Simulation summary

## Pb0.5Ba0.5TiO3–LaScO3 heterointerface on Pb0.5Ba0.5TiO3(001)
a dielectric-dependent hybrid with spin–orbit coupling results
remark: this method failed a lab check: barrier for electrons
conduction band offset of LaScO3 with respect to Pb0.5Ba0.5TiO3: 2.873 eV

## Cmc21 SrBi2Ta2O9(100) on F-43m GaP(100)
r²SCAN+rVV10 with HSE06 band edges results
valence band offset of SrBi₂Ta₂O₉ with respect to GaP: -2.32 eV
conduction band offset of SrBi₂Ta₂O₉ with respect to GaP: -0.79 eV

## crystalline Ta3TiN4 on amorphous Al2O3 with 4.5 O/nm² between them
DFT-r2SCAN results
remark: a learned potential made the glass; this method failed its lab check
gate electrode EWF: 4.595 eV

## ZnGeO₃(0001)/TiS₂(0001) interface
r²SCAN+rVV10 with HSE06 band edges results
valence band offset of ZnGeO₃ with respect to TiS₂: -1.60 eV
conduction band offset of ZnGeO₃ with respect to TiS₂: 2.25 eV